Simulation summary

Compound  Symmetry  System  Theory  Result
diiron trisulfide  R-3c  -  r2SCAN  density of states within about 0.4 eV of the Fermi level 0.551 states/eV per atom
As4S2OSe3  -  two-dimensional crystal  HSE06@PBE  calculated band gap 1.59 eV